Calculated properties

TlSbSe2 [R3m] was studied in PBE with spin-orbit coupling, where its PBE spin splitting at the valence band maximum equals 149 meV, its conduction-band-edge spin splitting Δ_c (PBE) equals 189 meV, its α_R (CBM, PBE) equals 1.16 eV Å, its uniaxial fraction of the spin texture at the conduction band minimum in PBE equals 50 % and its valence band edge valley splitting ΔE_valley (DFT-PBE) equals 0.000 meV.